gas-phase reaction AsH2(NEtMe) → AsH + HNEtMe / transition-state theory on PBE0-D3(BJ) (remark: not checked against measurements; the products need a change of spin) / log10 of the high-pressure rate constant in s⁻¹ (200 °C): -5.4 / log10 of the high-pressure rate constant in s⁻¹ (300 °C): -2.1 / log10 of the high-pressure rate constant in s⁻¹ (400 °C): 0.2
InGaZnO<sub>4</sub> (amorphous, quench rate = 270 K/ps), O atom (of a hydroxyl; neighbours Zn at 2.04 Å (which has 6 O), Zn at 2.06 Å (4 O), In at 2.24 Å (6 O); H at 0.975 Å; 0.98 Å from the defect) at interstitial H (charge +1; as a hydroxyl; nearest metals Zn at 2.4 Å, Zn at 2.5 Å, Ga at 2.6 Å, In at 2.8 Å and Zn at 2.8 Å) / r2SCAN ΔSCF (remark: a learned potential made the glass; includes a lasting rearrangement of the glass; without the cell's charged background, about 0.2 eV higher per unit of positive charge) / core-level O 1s binding-energy shift (relative to its element's mean in the defect-free film): 1.71 eV
Cr_i (intralayer) in free-standing monolayer 2H-MoTe<sub>2</sub> / r2SCAN+rVV10 with spin–orbit coupling (remark: such values missed their lab check) / transition level above valence band (+2/+1): -0.46 eV / transition level below conduction band (+2/+1): 1.50 eV / transition level relative to the vacuum level (+2/+1): -5.40 eV / transition level above valence band (+1/0): 0.23 eV / transition level below conduction band (+1/0): 0.81 eV / transition level relative to the vacuum level (+1/0): -4.72 eV
gas-phase IrBr<sub>2</sub> fragmenting into IrBr and atomic bromine / PBE0-D3(BJ)//ωB97X-D3(BJ) (remark: not checked against measurements; includes a large, rough spin-orbit shift) / bond dissociation energy at 0 K: 3.49 eV
β-ZrF4(100), reaction Zr* + 4 F* + Hdmae(g) → Zr vacancy + ZrF3(dmae)(g) + HF(g) (dmae = 2-dimethylaminoethoxide) at a top Zr atom (originally bonded to 6 F), 1.54 nm² cell / HSE06-D3(BJ)//r2SCAN+rVV10 (remark: r2SCAN+rVV10 missed its lab check on which materials etch) / overall reaction energy per atom removed: 2.85 eV
hydroxylated wz-ZnO(0001) with a bridging OH density of 5.6 nm⁻², after 5.5 nm⁻² of the OH were replaced by F, reaction OH(surface) + 1/2 F2(g) → F(surface) + 1/2 O2(g) + 1/2 H2(g), surface unit cell of 1.08 nm² / rev-vdW-DF2//r2SCAN+rVV10 (remark: not checked against measurements; the polar slab has an unscreened field) / mean reaction energy (from zero up to this coverage): -0.61 eV
yttrium-doped wurtzite GaN (50% of cation sites), zero stress, one Ga<sub>24</sub>Y<sub>24</sub>N<sub>48</sub> SQS supercell, best unconstrained minimum-energy path found for switching 48 f.u. / HSE06 on r2SCAN+rVV10 geometries / calculated band gap (at the transition state): 2.70 eV
gaseous IrH(PF3)4⁺, doublet, cation of: hydridotetrakis(trifluorophosphine)iridium / ωB97X-D3(BJ) / lowest Hirshfeld spin population on one trifluorophosphine ligand: 0.05 / highest Hirshfeld spin population on one trifluorophosphine ligand: 0.14
the gas-phase dissociation Ta(NtBu)Br2⁺ → TaBr2 + NtBu⁺ (rearranged) / ωB97M-V//ωB97X-D3(BJ) (remark: not checked against measurements; a ground state's spin is unsure) / dissociation energy at 0 K: 4.54 eV
Si-terminated C49-TiSi<sub>2</sub>(021) (lattice parameters a < c < b) covered with atomic chlorine, 1.36 nm² surface supercell / rev-vdW-DF2 (remark: not checked against measurements; the surface itself rearranges; at best metastable in rev-vdW-DF2; lies above a mixture of thinner and denser layers in rev-vdW-DF2; may be far too high, as forms that rebuild the surface were set aside) / mean formation energy per adsorbate (11.8 per nm², against Cl2(g)): -1.77 eV
gas-phase reaction Rh(hfac)(chd) + H2 → RhH(chd) + Hhfac, chd: 1,3-cyclohexadiene, hfac: hexafluoroacetylacetonato / r2SCAN-D4//PBE0-D3(BJ) (remark: not checked against measurements; the saddle lies below the separated products; oxidative addition wasn't searched) / activation enthalpy at 298 K (one step, from separated reactants): 93.3 kJ/mol
gas-phase dissociative electron attachment e⁻ + GeH2(OMe)2 → GeH(OMe)2 + H⁻ / CCSD(T)//ωB97X-D3(BJ) (remark: not checked against measurements) / thermochemical threshold energy at 0 K: 2.87 eV
wurtzite AlN with Y on 16.7% of the cation sites, with the dopants filling whole columns along c, stress-free, Al40Y8N48 cell / r2SCAN+rVV10 / static permittivity perpendicular to c (at fixed strain): 9.28 / static permittivity along c (at fixed strain): 11.01
non-crystalline SiO<sub>2</sub> carrying 4.1 OH per nm² of surface, C atom (in C3H8ClOSi; bonded to 2 H, C and Si) of the adsorbed product of the step O-Si(nPr)Cl2* + H2O → O-Si(nPr)Cl(OH)* + HCl (earlier: Si(nPr)Cl3 binds at O-H and loses Cl as HCl), areal coverage of 0.69 per square nanometer / r2SCAN ΔSCF on r2SCAN+rVV10 geometries (remark: not checked against measurements; one small patch, and a learned potential made the glass; the surface is metastable, as it has a lower form; the product may have lower forms) / core-level C 1s binding-energy shift (relative to C bonded to 2 H, C and Si in gaseous Si(nPr)Cl3): -0.62 eV / initial-state part of the C 1s shift (relative to C bonded to 2 H, C and Si in gaseous Si(nPr)Cl3): -0.22 eV / final-state (screening) part of the C 1s shift (relative to C bonded to 2 H, C and Si in gaseous Si(nPr)Cl3): -0.40 eV
hydroxylated monoclinic HfO2(-111), with 2.3 terminal OH and 2.3 bridging OH per nm², O atom (in C9H21HfO3; bonded to C and Hf, and to Hf of the surface; one of 2 alike) of the adsorbed product of the step O-H* + Hf(OiPr)4 → O-Hf(OiPr)3* + iPrOH, coverage 0.76 per nm² / r2SCAN on r2SCAN+rVV10 geometries (remark: the product may have lower forms) / Bader charge of O (ground state): -1.24 e / Bader charge of O (with the core hole, counting its charge): -0.74 e / adsorbate's gain of Bader electrons with the core hole (which overstates the charge transfer): 0.21 / range of the initial-state O 1s shifts over the like atoms (highest less lowest): 0.17 eV
intermediate of the gas-phase ligand exchange Ti(CH3CH(CH3)O)4 + AlH3 → TiH(CH3CH(CH3)O)3 + AlH2(CH3CH(CH3)O), 2S+1 = 1, both reactant-side and product-side bonds present / ωB97X-D3(BJ) / entropy at 298 K and 1 bar relative to the separated reactants: -164.4 J/(mol K) / Ti-Al distance (additional bond between the two reactants): 2.91 Å / Ti-Al Mayer bond order (additional bond between the two reactants): 0.15 / total Hirshfeld charge on the first reactant's atoms: 0.18 e
Co_4 on single-layer WS<sub>2</sub>, prior to any reaction with the substrate / r2SCAN+rVV10 (remark: this method missed its lab check) / energy of the heaped or upright form less the flat-lying form: -0.70 eV
amorphous Si3N4 with 4.3 NH2 and 4.3 NH per nm², reaction NH2* + OctSH → C8H17S* + NH3 (OctSH = 1-octanethiol), 2.33 nm² cell, gas at 10 Pa / transition-state theory on rev-vdW-DF2//r2SCAN+rVV10 (remark: not checked against measurements; its edge-sharing tetrahedra may be unusually reactive; one patch of a glass that a learned potential made; the slab has a lower form) / Arrhenius activation energy of desorption of the gaseous product (250 °C): 0.38 eV / log10 of the rate constant of desorption of the gaseous product in s⁻¹ (250 °C): 11.1
Ir(111), with a quarter layer of O in fcc hollows (2×2), C atom (bonded to H, 2 C and Ir; one of 7 alike) of intact adsorbed (1,3-cyclohexadiene)(methylcyclopentadienyl)iridium, coverage 0.98 per nm² / r2SCAN on r2SCAN+rVV10 geometries / Bader charge of C (ground state): -0.09 e / Bader charge of C (with the core hole, counting its charge): -1.21 e / adsorbate's gain of Bader electrons with the core hole (which overstates the charge transfer): 0.59 / range of the initial-state C 1s shifts over the like atoms (highest less lowest): 0.58 eV
Ru (space group P6<sub>3</sub>/mmc), Os_Ru at an edge ⟨a⟩ dislocation with a prismatic glide plane, slip vector 1/3⟨11-20⟩, slip plane (1-100), dislocation line parallel to [0001], linear defect density 1 per 8.5 Å / DFT-PBEsol (remark: the same calculation in r2SCAN missed its lab check in other metals) / binding energy to the dislocation (positive if they attract): 0.05 eV
the gas-phase dissociative electron attachment e⁻ + PO2Br → POBr⁻ + O / PBE0-D3(BJ)//ωB97X-D3(BJ) (remark: not checked against measurements) / thermochemical threshold energy at 0 K: 3.23 eV
amorphous InGaZnO_x (In/Ga/Zn molar ratio 2/1/1), O atom (bonded to 3 In and 1 Zn; 2.73 Å from the defect) at an O vacancy holding one H (charge +1; as H on metal; the missing O was bonded to 4 In; nearest metals In at 2.0 Å, In at 2.3 Å, In at 2.5 Å, In at 2.7 Å and In at 3.6 Å) / HSE06 on r2SCAN geometries (remark: such values missed their lab check; a learned potential made the glass) / quadrupole coupling C_Q of ¹⁷O: 2.98 MHz
an isolated pair of neutral Si and Pb atoms, lowest electronic state found, spin-unrestricted / scalar-relativistic r2SCAN / expectation value of S² (0.6 Å apart): 2.01 / expectation value of S² (0.7 Å apart): 0.00 / expectation value of S² (0.8 Å apart): 0.00 / expectation value of S² (0.9 Å apart): 0.00 / expectation value of S² (1 Å apart): 0.00 / expectation value of S² (1.1 Å apart): 0.00
scandium-doped wurtzite GaN (50% of cation sites), (0001) film under +2% biaxial strain, one quasirandom Ga<sub>24</sub>Sc<sub>24</sub>N<sub>48</sub> supercell, lowest of the unconstrained polarization-reversal paths found, 48 f.u. reversed / DFT-PBEsol (remark: not checked against measurements) / switching barrier: 38.9 meV per formula unit